DFT results

Q: What does DFT-HSE06 give for the (201̄) face of monoclinic K₂Y₄Cu₄Se₉ (potassium yttrium copper selenide) (C2/m, monoclinic) (K termination above a half-occupied layer of Se, Se, Cu and YCu, from the bulk band edges)?
A: The ionization potential is 3.63 eV.

Task: estimate the r2SCAN+rVV10 result for the (110) face of tetragonal ZnIn₂SnAs₄ (zinc indium tin arsenide) (I4̄2m, tetragonal) (ZnSnAs₂ termination above As, from the bulk band edges).
Answer: ionization potential 5.13 eV

Task: estimate the r2SCAN+rVV10 result for the (110) surface of K2SnSe3 (P-1) (ending in K over Se, from the bulk band edges).
Answer: ionization potential 4.97 eV

Q: What does r2SCAN+rVV10 give for the (101̄4) face of rhombohedral RbYS₂ (rubidium yttrium sulfide) (R3̄m, rhombohedral) (S termination above RbY, from the bulk band edges)?
A: The ionization potential is 4.93 eV.